According to r²SCAN, strontium metasilicate (R3̄c, No. 167) has a heat of formation of -3.2 eV/atom. As measured, SrSiO3 (C2/c) has a formation enthalpy of -371.2 kcal/mol (single crystal, 298 K).
At the r²SCAN level, SnMg₂Ca₈ (Immm, No. 71) shows a heat of formation of -0.2 eV/atom.